DFT results

| Crystal | Case | Functional | Remark | Energy of the molecule beside the bond before it reacts (relative to the free gas and the empty glass) [eV] |
|---|---|---|---|---|
| hydrogenated amorphous silicon carbide (SiC:H) with 42% H (modelled as Si40C44H60) | reaction Si-CH3 + NH3 → Si-NH2 + CH4 of one molecule with one Si-CH3 bond, at one 1.86 Å bond picked for a low product, with the attacked Si bonded to 4 C, and the leaving C to 3 H and 1 Si at angles of 107°, 113° and 114° to the bond | rev-vdW-DF2 on r2SCAN+rVV10 geometries | not checked against measurements; the glass is a bond-switching model | 0.54 |
| porous organosilicate glass (SiCOH) with a CH3:Si ratio of 2:3 (Si27C18O45H54 model) | reaction Si-CH3 + NH3 → Si-NH2 + CH4 of one molecule with one Si-CH3 bond, at one 1.84 Å bond picked for a low transition state, with the attacked Si bonded to 3 O and 1 C, and the leaving C to 3 H and 1 Si at angles of 109°, 112° and 112° to the bond | r2SCAN+rVV10 | not checked against measurements; the glass is a bond-switching model | -0.29 |
| silicon oxycarbide (amorphous, 9 at% C, 0 at% H, model formula Si42C10O64) | reaction Si-O + HF → Si-F + H-O of one molecule with one Si-O bond, at one 1.61 Å bond picked as typical, with the attacked Si bonded to 4 O, and the leaving O to 2 Si at an angle of 122° to the bond | r2SCAN on r2SCAN+rVV10 geometries | not checked against measurements; the glass is a bond-switching model | -0.32 |
| MgSiO3 in the amorphous state | reaction Mg-O + H2O → Mg-OH + H-O of one molecule with one Mg-O bond, at one 1.97 Å bond picked for a low transition state and for a low product, with the attacked Mg bonded to 4 O, and the leaving O to 1 Si and 2 Mg at angles of 91° and 141° to the bond | rev-vdW-DF2 on r2SCAN+rVV10 geometries | not checked against measurements; a learned potential made the glass; other bonds change too; the search is unsure in glasses with a metal | -1.37 |
| SiN:H (amorphous, H content 20 at.%, model Si44N62H26) | reaction Si-H + HF → Si-F + H2 of one molecule with one Si-H bond, at one 1.49 Å bond picked for a low product, with the attacked Si bonded to 1 H and 3 N, and the leaving H to 1 Si | rev-vdW-DF2 on r2SCAN+rVV10 geometries | not checked against measurements; the glass is a bond-switching model | -0.07 |
| hydrogenated a-SiCN containing 21 atom % H (Si46N32C26H28 supercell) | reaction Si-C + HF → Si-F + H-C of one molecule with one Si-C bond, at one 1.91 Å bond picked for a low product, with the attacked Si bonded to 2 N and 2 C, and the leaving C to 1 H and 3 Si at angles of 84°, 114° and 122° to the bond | rev-vdW-DF2 on r2SCAN+rVV10 geometries | not checked against measurements; the glass is a bond-switching model; this glass's gap and easiest reactions may be those of defects | -0.62 |
| amorphous SiO2 with one OH group to six Si (modelled as Si36O75H6) | reaction Si-O + HCl → Si-Cl + H-O of one molecule with one Si-O bond, at one 1.59 Å bond picked as typical, with the attacked Si bonded to 4 O, and the leaving O to 2 Si at an angle of 172° to the bond | rev-vdW-DF2 on r2SCAN+rVV10 geometries | not checked against measurements; the glass is a bond-switching model | 0.16 |
| LaAlO3 in the amorphous state | reaction La-O + H2O → La-OH + H-O of one molecule with one La-O bond, at one 2.5 Å bond picked as typical, with the attacked La bonded to 8 O, and the leaving O to 1 Al and 3 La at angles of 92°, 98° and 104° to the bond | PBE0-D3(BJ) on r2SCAN+rVV10 geometries | not checked against measurements; a learned potential made the glass; other bonds change too; the search is unsure in glasses with a metal | -0.56 |
| organosilicate glass (SiCOH) with 25% of its bridges as Si-CH2-Si (Si32C16O48H32 model) | reaction Si-C + NH3 → Si-NH2 + H-C of one molecule with one Si-C bond, at one 1.85 Å bond picked as typical, with the attacked Si bonded to 2 O and 2 C, and the leaving C to 2 H and 2 Si at angles of 110°, 110° and 111° to the bond | r2SCAN+rVV10 | not checked against measurements; the glass is a bond-switching model | -0.51 |
| hydrogenated a-SiCN containing 39 atom % H (Si36N22C28H54 supercell) | reaction Si-H + HBr → Si-Br + H2 of one molecule with one Si-H bond, at one 1.49 Å bond picked as typical, with the attacked Si bonded to 2 H and 2 C, and the leaving H to 1 Si | rev-vdW-DF2 on r2SCAN+rVV10 geometries | not checked against measurements; the glass is a bond-switching model | -0.36 |
| methyl-terminated OSG (SiCOH) with Me/Si ≈ 0.33 (Si30C10O55H30 cell) | reaction Si-CH3 + HF → Si-F + CH4 of one molecule with one Si-CH3 bond, at one 1.84 Å bond picked for a low transition state, with the attacked Si bonded to 3 O and 1 C, and the leaving C to 3 H and 1 Si at angles of 110°, 111° and 112° to the bond | PBE0-D3(BJ) on r2SCAN+rVV10 geometries | not checked against measurements; the glass is a bond-switching model | -0.35 |
| fluorinated silicate glass (SiOF) containing 7 at.% F (Si36F8O68 cell) | reaction Si-O + HF → Si-F + H-O of one molecule with one Si-O bond, at one 1.63 Å bond picked as typical, with the attacked Si bonded to 4 O, and the leaving O to 2 Si at an angle of 130° to the bond | rev-vdW-DF2 on r2SCAN+rVV10 geometries | not checked against measurements; the glass is a bond-switching model | 0.17 |
| organosilicate glass (SiCOH) with CH3/Si = 1 (Si22C22O33H66 model) | reaction Si-CH3 + NH3 → Si-NH2 + CH4 of one molecule with one Si-CH3 bond, at one 1.85 Å bond picked as typical, with the attacked Si bonded to 3 O and 1 C, and the leaving C to 3 H and 1 Si at angles of 110°, 111° and 112° to the bond | PBE0-D3(BJ) on r2SCAN+rVV10 geometries | not checked against measurements; the glass is a bond-switching model | 0.14 |
| amorphous SiO2 | reaction Si-O + HBr → Si-Br + H-O of one molecule with one Si-O bond, at one 1.63 Å bond picked for a low transition state, with the attacked Si bonded to 4 O, and the leaving O to 2 Si at an angle of 122° to the bond | r2SCAN+rVV10 | not checked against measurements; a learned potential made the glass | -0.51 |
| Hf2Si2O5N2 in the amorphous state | reaction Si-N + NH3 → Si-NH2 + H-N of one molecule with one Si-N bond, at one 1.72 Å bond picked as typical, with the attacked Si bonded to 2 O and 2 N, and the leaving N to 3 Si at angles of 109° and 128° to the bond | PBE0-D3(BJ) on r2SCAN+rVV10 geometries | not checked against measurements; a learned potential made the glass; the search is unsure in glasses with a metal | 0.21 |
| HfAl2O5 in the amorphous state | reaction Al-O + NH3 → Al-NH2 + H-O of one molecule with one Al-O bond, at one 1.79 Å bond picked as typical, with the attacked Al bonded to 4 O, and the leaving O to 1 Al and 2 Hf at angles of 120° and 128° to the bond | rev-vdW-DF2 on r2SCAN+rVV10 geometries | not checked against measurements; a learned potential made the glass; other bonds change too; the search is unsure in glasses with a metal | 0.34 |